* zinc-blende indium phosphide, Tc_In, net spin 2 μB at charge +2 and 1 μB at charge +1: HSE charge-state transition level (2+/+) referenced to the VBM 0.03 eV, charge-state transition level (2+/+) under the CBM 1.32 eV